DFT results

compound & space group & functional & shear modulus [GPa] & modulus of elasticity [GPa] \\
\hline
Ti2VWC4 & I4/mmm & r²SCAN & 224 & 543 \\
CdHeO6V2 & C2/m, no. 12 & r2SCAN+rVV10 & 31 & 75 \\